First-principles data

r2SCAN with half a core hole gives an O atom (neighbours Ga at 1.95 Å (which has 5 O), Zn at 1.98 Å (4 O), Zn at 2.10 Å (5 O), In at 2.37 Å (6 O)) in a-InGaZnO4 (cooling rate 270 K/ps) (defect-free quenched configuration #4, spectral broadening 1 eV, measured ZnO peak used as the energy calibration standard) (remark: such values missed their lab check; a learned potential made the glass) a photon energy at which the O K-edge absorption cross section first reaches 0.25 Mb of 532.09 eV, an O K-edge absorption centroid position in the 528–548 eV window of 538.43 eV, a location of the 1st of 3 maxima in the O K-edge absorption cross-section of 533.9 eV, an O K-edge XAS peak position (peak 2 of 3) of 537.0 eV and a photon energy at the 3rd of 3 O K-edge absorption maxima of 540.6 eV.
vdW-DF2 gives SiH3(NiPr2) on unpassivated RuAl(110) (undissociated, 1.00 molecules/nm²) (remark: the same calculation in r2SCAN+rVV10 missed its lab check; at best metastable, as a reacted form is lower in r2SCAN+rVV10) a ΔE_ads (negative means binding) of -0.60 eV.